Formula & Space group & System & Theory & Computed bandgap [eV] & measured \\
\hline
MoVSnS6 & P3m1 & at 3 GPa & HSE06 hybrid DFT & 0.0 & - \\
GaRhZr & P-62m & - & WC & 0.0 & - \\
In2Zn2S5 & R3m & - & r²SCAN-L & 0.3 & band gap 2.62 eV (IIIa, 300 K, direct, E perpendicular to c, reflection) \\
ZrZnCu2Se3Te & Cm & - & HSE06 hybrid DFT & 1.1 & - \\